Crystal, Space group, Case, Method, Result
NbCuNi6, Cmmm, -2% biaxial strain in the (001) plane, MN15-L, density of states within about 0.2 eV of the Fermi level 0.908 states/eV per atom
tetragonal YCo2Ge2, I4/mmm, -, HSE06, density of states within about 0.2 eV of the Fermi level 0.236 states/eV per atom
hexagonal ordered Ba0.5Ca0.5, P6_3/mmc, on the lattice of BaSr, WC, density of states within about 0.2 eV of the Fermi level 1.394 states/eV per atom; mean Fermi velocity 2.303 10⁵ m/s
Nb2GeC MAX phase, P6_3/mmc, -, rVV10, density of states within about 0.2 eV of the Fermi level 0.396 states/eV per atom